PBE0-D3(BJ) predicts that gaseous LuCl3 has a Lu-Cl bond distance, center to ligand of 2.390 Å, an IAO atomic charge at the Lu centre of 1.23 e and a QTAIM charge on the central Lu of 2.13 e.